DFT results

Cd<sub>2</sub>HgTe<sub>3</sub> (No. 156), Tl<sub>Hg</sub> center, 1/4 substitution
functional: GGA-PBEsol
remark: doubtful: the moment doesn't fit the electron count, so bands are partly filled on this k-mesh
net spin moment of the cell: 0.559 μB
largest spin moment on one atom: 0.087 μB

TaVO<sub>5</sub> (No. 11), N<sub>O</sub> center (site 2 of 5), 10% N doping
functional: GGA-PBEsol
remark: doubtful: the moment doesn't fit the electron count, so bands are partly filled on this k-mesh
net spin moment of the cell: 0.673 μB
largest spin moment on one atom: 0.304 μB